First-principles data

Compound	Space group	System	Method	Remark	Result
rhombohedral tetraaluminium tricarbide	R3̄m	neutral C vacancy (6-fold site), under -1.5% of biaxial strain in the (0001) plane, 28-atom cell	vdW-DF-cx	doubtful	net spin moment of the cell 0.482 μB; largest spin moment on one atom 0.054 μB
SnGeSi	P3m1	Al dopant on a Ge site (next to 3 Ge and 1 Si), 1 in 12	DFT-PBE	doubtful	net spin moment of the cell 0.213 μB; largest spin moment on one atom 0.007 μB
ordered W₀.₅Mo₀.₅O₃	Pm	vanadium dopant on a W site, 1 in 4	DFT (r2SCAN)	doubtful	net spin moment of the cell 0.335 μB; largest spin moment on one atom 0.037 μB
NaNCO	R3m	Hg substituting for Na, 1 in 8	PW91	-	net spin moment of the cell 0.907 μB; largest spin moment on one atom 0.360 μB
GaIn₂P₂Sb	P3m1	neutral In vacancy (next to 1 P and 3 Sb), 24-atom cell	DFT-PBEsol	doubtful	net spin moment of the cell 0.998 μB
Al₂InP₃	P3m1	neutral P vacancy (next to 3 Al and 1 In), under -2.4% of biaxial strain in the (0001) plane ({111} on the underlying cubic axes), 24-atom cell	PBE0	doubtful	net spin moment of the cell 0.500 μB; largest spin moment on one atom 0.034 μB
trigermanium tetranitride	P31c	neutral interstitial N, 28-atom cell	DFT-PBE	-	net spin moment of the cell 1 μB; largest spin moment on one atom 0.318 μB
Cs2NaAlCl6	Fm-3m	neutral Cl vacancy, 30-atom cell	DFT (r2SCAN)	-	net spin moment of the cell 1 μB; largest spin moment on one atom 0.176 μB
W2S3Se	P-6m2	Cl substituting for Se, 16.7% Cl	PBE+D3(BJ)	doubtful	net spin moment of the cell 0.174 μB; largest spin moment on one atom 0.029 μB
ordered Sc₀.₅Al₀.₅N	P3m1	neutral Cu interstitial defect, 36-atom cell	DFT (LDA)	doubtful	net spin moment of the cell 0.106 μB; largest spin moment on one atom 0.024 μB
ordered GaTe₀.₂₅Se₀.₅S₀.₂₅	P3m1	Sb dopant on a Te site, 1 in 4	PBE+D3(BJ)	doubtful: the moment doesn't fit the electron count, so bands are partly filled on this k-mesh	net spin moment of the cell 0.556 μB; largest spin moment on one atom 0.099 μB
Ga₂InAs₃	P3m1	neutral Ga-on-As antisite (site 3 of 6), 36-atom cell	DFT-PBEsol	doubtful: the moment doesn't fit the electron count, so bands are partly filled on this k-mesh	net spin moment of the cell 0.895 μB; largest spin moment on one atom 0.104 μB
ordered In₀.₅Al₀.₅P	P4̄m2	neutral interstitial P, 32-atom cell	DFT-PBE	doubtful: the moment doesn't fit the electron count, so bands are partly filled on this k-mesh	net spin moment of the cell 0.536 μB; largest spin moment on one atom 0.020 μB
Sn₄PbSe₅	I4/mmm	As dopant on a Se site (next to 4 Pb and 2 Sn), 20% As	DFT-PBEsol	doubtful	net spin moment of the cell 0.111 μB; largest spin moment on one atom 0.034 μB
TiPbO₂S	P4mm	neutral S vacancy, 30-atom cell	DFT-PBE	doubtful	net spin moment of the cell 0.222 μB; largest spin moment on one atom 0.385 μB
Al₃BN₄	Cmc2₁	Zn dopant on an Al site (site 2 of 2), 1 in 18	r2SCAN+rVV10	-	net spin moment of the cell 1 μB; largest spin moment on one atom 0.125 μB
ordered In₀.₅Ga₀.₂₅Al₀.₂₅Sb	P1	neutral Al vacancy, 32-atom cell	r2SCAN+D3(BJ)-ATM	doubtful: the moment doesn't fit the electron count, so bands are partly filled on this k-mesh	net spin moment of the cell 0.776 μB; largest spin moment on one atom 0.149 μB
rhombohedral bismuth iron oxide	R3c	Sn dopant on a Bi site, 1 in 6	revPBE	doubtful	net spin moment of the cell 0.013 μB; largest spin moment on one atom 3.759 μB
SnSi₅C₆	P3m1	neutral Li interstitial defect, 48-atom cell	DFT-PBE	doubtful	net spin moment of the cell 0.091 μB; largest spin moment on one atom 0.002 μB
α-Si3N4	P31c	neutral Si vacancy (site 2 of 2), 28-atom cell	LAK	-	net spin moment of the cell 4 μB; largest spin moment on one atom 0.688 μB
Ge3Si3N8	C2	O substituting for N (site 1 of 4), 12.5% O	DFT-PBEsol	doubtful	net spin moment of the cell 0.360 μB; largest spin moment on one atom 0.123 μB
MgZn4S4Se	R3m	neutral Zn vacancy (site 3 of 4), 30-atom cell	DFT (r2SCAN)	doubtful: the moment doesn't fit the electron count, so bands are partly filled on this k-mesh	net spin moment of the cell 1.75 μB; largest spin moment on one atom 0.230 μB
hafnium chloronitride	-	Nb dopant on a Hf site in a sheet, 1 in 8	hybrid DFT (HSE06)	doubtful	net spin moment of the cell 0.500 μB; largest spin moment on one atom 0.167 μB
GaInO₃	P6₃/mmc	N dopant on an O site (3-fold site), 1 in 18	DFT-PBE	-	net spin moment of the cell 1 μB; largest spin moment on one atom 0.565 μB